Q: What does HSE06 (relaxed in HSE06) give for oxygen vacancy (V_O) in amorphous indium gallium zinc oxide with In:Ga:Zn = 3:1:2 (mean over sites, Fermi level at the conduction band minimum, against ½O2) (remark: a learned potential made the glass; not checked against measurements)?
A: The formation energy (charge +2) is 2.66 eV.

Q: What does optB88-vdW//rev-vdW-DF2 give for CH3CH2C(C)O adsorbed on Mo(321) (remark: the same calculation in rev-vdW-DF2 missed its lab check)?
A: The formation energy (against CH4(g), H2O(g) and H2(g)) is 1.62 eV.

Task: estimate the HSE result for the H_O defect, a single H in place of O, in a-InGaZnO4 (mean over 3 sites with 1 In + 1 Ga + 2 Zn around the site, Fermi level at the conduction band minimum, against ½O2 and ½H2) (remark: a learned potential made the glass; not checked against measurements; some of its traps are shallow in r2SCAN, and may ionise in a larger cell).
Answer: formation energy (charge -1) 4.32 eV

Q: What does r²SCAN+rVV10//rev-vdW-DF2 give for Me-amd adsorbed on Ru(10-11) (Me-amd: N,N'-dimethylacetamidinate) (remark: the same calculation in rev-vdW-DF2 missed its lab check)?
A: The formation energy (against CH4(g), NH3(g) and H2(g)) is 2.31 eV.

Task: estimate the r²SCAN+rVV10//rev-vdW-DF2 result for cyclo-CCCH(O)CHCHCH_ads at the Ir(211) surface (remark: the same calculation in rev-vdW-DF2 missed its lab check).
Answer: formation energy (against H2O(g), CH4(g) and H2(g)) 6.56 eV

Task: estimate the r²SCAN result for the F dopant at the O site of amorphous Ga-Zn-O with cation ratio Ga:Zn = 2:1 (at an O site originally bonded to Ga at 1.85 Å, Ga at 1.90 Å, Ga at 1.90 Å, Fermi level at the conduction band minimum, against ½F2 and ½O2) (remark: a learned potential made the glass; not checked against measurements; one site in one model).
Answer: formation energy (charge +1) -0.12 eV and formation energy (charge -1) 0.49 eV

Q: What does RPBE//rev-vdW-DF2 give for CH3C adsorbed on Si-terminated IrSi(011) (axes b < a < c) (remark: the same calculation in rev-vdW-DF2 missed its lab check)?
A: The formation energy (against CH4(g) and H2(g)) is 2.69 eV.

Task: estimate the RPBE//rev-vdW-DF2 result for SiClCH2CHCH2 adsorbed on the Si-terminated CoSi2(111) surface (remark: the same calculation in rev-vdW-DF2 missed its lab check).
Answer: formation energy (against CH4(g), SiH4(g), HCl(g) and H2(g)) 2.47 eV

Q: What does DD-PBE0 give for oxygen interstitial (O_i) in amorphous In-Zn oxide with In:Zn = 1:3 (at a site where it rests at charge 0 as a peroxide ion, with O bonded to Zn at 1.94 Å, Zn at 2.09 Å, In at 2.42 Å, and O bonded to Zn at 2.01 Å, In at 2.16 Å, Zn at 2.50 Å, Fermi level at the conduction band minimum, against ½O2) (remark: a learned potential made the glass; not checked against measurements, and a related check on crystals missed; a single hole may be bound too weakly; one site in one model)?
A: The formation energy (charge -1) is 0.47 eV.

Q: What does rev-vdW-DF2 give for CCHCHC adsorbed on Rh(111) with an O precoverage of 6.0 nm⁻² (1.01 nm² cell) (remark: this method missed its lab check on clean surfaces)?
A: The formation energy (against CH4(g) and H2(g)) is 4.85 eV and the change in adsorption energy from the clean surface (positive if weaker) is 0.88 eV.

Q: What does RPBE//rev-vdW-DF2 give for adsorbed SiH2OC(CH3)(CHC(CH3)(O)) on Cu(111) (remark: the same calculation in rev-vdW-DF2 missed its lab check)?
A: The formation energy (against CH4(g), H2O(g), SiH4(g) and H2(g)) is 6.66 eV.

Task: estimate the RPBE//rev-vdW-DF2 result for Mo/N-terminated β-Mo2N(001) with adsorbed MoNI (remark: the same calculation in rev-vdW-DF2 missed its lab check).
Answer: formation energy (against Mo(s), HI(g), NH3(g) and H2(g)) -0.68 eV

Q: What does rev-vdW-DF2 give for CH3NCH adsorbed on the Si-terminated NiSi2(111) surface (remark: this method missed its lab check)?
A: The formation energy (against CH4(g), NH3(g) and H2(g)) is 2.36 eV.

Q: What does HSE give for substitutional hydrogen on an oxygen site, H_O, in amorphous indium gallium zinc oxide (In:Ga:Zn = 2:1:1) (mean over 5 sites with 3 In + 1 Zn around the site, Fermi level at the conduction band minimum, against ½O2 and ½H2) (remark: a learned potential made the glass; not checked against measurements)?
A: The formation energy (charge +1) is 3.03 eV.

Q: What does HISS give for interstitial F in amorphous Ga2O3 (at a site where it rests at charge -1 as a fluoride ion, with F bonded to Ga at 1.89 Å, Ga at 2.07 Å, Fermi level at the conduction band minimum, against ½F2) (remark: a learned potential made the glass; not checked against measurements; one site in one model)?
A: The formation energy (charge -1) is -4.29 eV.

Task: estimate the HSE06 (relaxed in HSE06) result for an interstitial N2 molecule in a-GaZnO with Ga:Zn = 1:1 (at a site beside a void where it rests at charge 0 as an N2 molecule, with N bonded to no metal, and N bonded to no metal, Fermi level at the conduction band minimum, against N2 gas) (remark: a learned potential made the glass; not checked against measurements; without dispersion; one site in one model).
Answer: formation energy (charge 0) 1.45 eV